DFT results

AuF [P2₁/m], evaluated at temperature T = 600 K by r2SCAN+rVV10 -> upper cut-off frequency enclosing 50% of the integrated spectral thermal conductivity κ(ω) for 100 nm grains 66 1/cm, upper cut-off frequency enclosing 90% of the integrated spectral thermal conductivity κ(ω) for 100 nm grains 179 1/cm
CaAg2V4O12 [P4/nbm], at 600 K by DFT-r2SCAN -> upper cut-off frequency enclosing 50% of the integrated spectral thermal conductivity κ(ω) for 100 nm grains 57 1/cm, upper cut-off frequency enclosing 90% of the integrated spectral thermal conductivity κ(ω) for 100 nm grains 779 1/cm
CsCoF3 [C2/m], at 300 K by r2SCAN+U -> upper cut-off frequency enclosing 50% of the integrated spectral thermal conductivity κ(ω) for 100 nm grains 46 1/cm, upper cut-off frequency enclosing 90% of the integrated spectral thermal conductivity κ(ω) for 100 nm grains 197 1/cm
Bi₂HoO₄Cl [P4/mmm], evaluated at temperature T = 300 K by DFT-r2SCAN -> upper cut-off frequency enclosing 50% of the integrated spectral thermal conductivity κ(ω) for 100 nm grains 74 1/cm, upper cut-off frequency enclosing 90% of the integrated spectral thermal conductivity κ(ω) for 100 nm grains 335 1/cm
matlockite-type BiOCl, evaluated at temperature T = 300 K by r2SCAN+rVV10 -> upper cut-off frequency enclosing 50% of the integrated spectral thermal conductivity κ(ω) for 100 nm grains 71 1/cm, upper cut-off frequency enclosing 90% of the integrated spectral thermal conductivity κ(ω) for 100 nm grains 353 1/cm
PtFeNa₄O₆ [C2], evaluated at temperature T = 300 K by r2SCAN+U -> upper cut-off frequency enclosing 50% of the integrated spectral thermal conductivity κ(ω) for 100 nm grains 87 1/cm, upper cut-off frequency enclosing 90% of the integrated spectral thermal conductivity κ(ω) for 100 nm grains 226 1/cm
CeLa₃Na₄S₈ [R3̄m], evaluated at temperature T = 600 K by r2SCAN+rVV10 -> upper cut-off frequency enclosing 50% of the integrated spectral thermal conductivity κ(ω) for 100 nm grains 66 1/cm, upper cut-off frequency enclosing 90% of the integrated spectral thermal conductivity κ(ω) for 100 nm grains 109 1/cm
Zn₂Cu₂Ba₃As₄ [P3̄m1], evaluated at temperature T = 300 K by r2SCAN+rVV10 -> upper cut-off frequency enclosing 50% of the integrated spectral thermal conductivity κ(ω) for 100 nm grains 58 1/cm, upper cut-off frequency enclosing 90% of the integrated spectral thermal conductivity κ(ω) for 100 nm grains 107 1/cm